crystal; system; theory; remark; Q_Bader of Cu (ground state) [e]; atoms-in-molecules (AIM) charge on Cu with the core vacancy present and its charge counted [e]
bare Cu(111) slab; "surface Cu atom (bonded to 9 Cu, and to O of the adsorbate; 0.1 Å above the adsorbate-free surface's top heavy atom; one of 2 alike) beside the adsorbed product of the step Cu(acac)2 → Cu(acac)* + acac*, θ = 1.14 nm⁻²"; r2SCAN on r2SCAN+rVV10 geometries; the product may have lower forms; 0.22; 0.71